According to r2SCAN+rVV10, NbSe2Br2 (space group #2) has a G of 15.9 GPa, an E of 39.9 GPa, a negative ratio of transverse to axial strain of 0.26, a ρ of 5.23 g cm⁻³, a hydrostatic bulk modulus of 22.4 GPa and a universal anisotropy index A^U of 4.1.
At the r2SCAN+U level, AgNiAuO4 (space group #74) shows a G of 26.4 GPa, an E of 74.4 GPa, a negative ratio of transverse to axial strain of 0.41, a ρ of 8.19 g cm⁻³, a hydrostatic bulk modulus of 133 GPa and a universal anisotropy index A^U of 1.3.
At the r²SCAN level, CaAg2Al2 (space group #139) shows a G of 21.0 GPa, an E of 57.2 GPa, a negative ratio of transverse to axial strain of 0.36, a ρ of 4.95 g cm⁻³, a hydrostatic bulk modulus of 67.9 GPa and a universal anisotropy index A^U of 0.58.
According to r²SCAN, AuRhTeO6 (space group #163) has a G of 34.5 GPa, an E of 95.8 GPa, a negative ratio of transverse to axial strain of 0.39, a ρ of 8.11 g cm⁻³, a hydrostatic bulk modulus of 130 GPa and a universal anisotropy index A^U of 6.0.
According to r²SCAN, Pt2InSn2 (space group #194) has a G of 38.7 GPa, an E of 105 GPa, a negative ratio of transverse to axial strain of 0.35, a ρ of 11.5 g cm⁻³, a hydrostatic bulk modulus of 118 GPa and a universal anisotropy index A^U of 0.46.
At the r²SCAN level, Ca5TaN4F2 (space group #38) shows a G of 34.8 GPa, an E of 89.8 GPa, a negative ratio of transverse to axial strain of 0.29, a ρ of 4.08 g cm⁻³, a hydrostatic bulk modulus of 71.4 GPa and a universal anisotropy index A^U of 0.78.
At the r²SCAN level, Ag2GaBS4 (space group #82) shows a G of 21.6 GPa, an E of 59.4 GPa, a negative ratio of transverse to axial strain of 0.38, a ρ of 4.69 g cm⁻³, a hydrostatic bulk modulus of 80.2 GPa and a universal anisotropy index A^U of 0.44.
At the r²SCAN level, SrScO(AsO4) (space group #15) shows a G of 37.3 GPa, an E of 99.2 GPa, a negative ratio of transverse to axial strain of 0.33, a ρ of 4.34 g cm⁻³, a hydrostatic bulk modulus of 95.3 GPa and a universal anisotropy index A^U of 5.2.
At the r²SCAN level, La6PdGe2 (space group #189) shows a G of 17.0 GPa, an E of 45.7 GPa, a negative ratio of transverse to axial strain of 0.34, a ρ of 6.82 g cm⁻³, a hydrostatic bulk modulus of 48.7 GPa and a universal anisotropy index A^U of 0.51.
At the r²SCAN level, Ba2MgGe2O7 (space group #113) shows a G of 36.8 GPa, an E of 96.0 GPa, a negative ratio of transverse to axial strain of 0.30, a ρ of 4.72 g cm⁻³, a hydrostatic bulk modulus of 80.8 GPa and a universal anisotropy index A^U of 0.03.
At the r²SCAN level, Ca2Mn2As2N (space group #139) shows a G of 47.0 GPa, an E of 117 GPa, a negative ratio of transverse to axial strain of 0.24, a ρ of 4.61 g cm⁻³, a hydrostatic bulk modulus of 74.2 GPa and a universal anisotropy index A^U of 0.84.
At the r²SCAN level, Ti2Nb5Mo4 (space group #12) shows a G of 34.5 GPa, an E of 97.4 GPa, a negative ratio of transverse to axial strain of 0.41, a ρ of 8.49 g cm⁻³, a hydrostatic bulk modulus of 183 GPa and a universal anisotropy index A^U of 12.
According to r²SCAN, La2TeO5 (space group #14) has a G of 43.1 GPa, an E of 113 GPa, a negative ratio of transverse to axial strain of 0.31, a ρ of 6.29 g cm⁻³, a hydrostatic bulk modulus of 97.0 GPa and a universal anisotropy index A^U of 0.18.
According to r²SCAN, Li8SnO6 (space group R-3) has a G of 68.7 GPa, an E of 169 GPa, a negative ratio of transverse to axial strain of 0.23, a ρ of 3.45 g cm⁻³, a hydrostatic bulk modulus of 103 GPa and a universal anisotropy index A^U of 0.58.
At the r2SCAN+rVV10 level, C24H30N4O6P2 (space group P-1) shows a G of 5.6 GPa, an E of 15.1 GPa, a negative ratio of transverse to axial strain of 0.36, a ρ of 1.54 g cm⁻³, a hydrostatic bulk modulus of 14.8 GPa and a universal anisotropy index A^U of 10.
At the r2SCAN+rVV10 level, K2NaH2IO6·4H2O (space group #2) shows a G of 12.3 GPa, an E of 33.0 GPa, a negative ratio of transverse to axial strain of 0.34, a ρ of 2.76 g cm⁻³, a hydrostatic bulk modulus of 32.4 GPa and a universal anisotropy index A^U of 1.7.